Within PBEsol (partly with r2SCAN force constants) + T-matrix, the Niᵢ defect in 3C-SiC (charge state q = 0) (remark: not checked against measurements) is found to have a lowest resonance frequency in phonon scattering from the phase shifts, including broad resonances of 5.0 THz.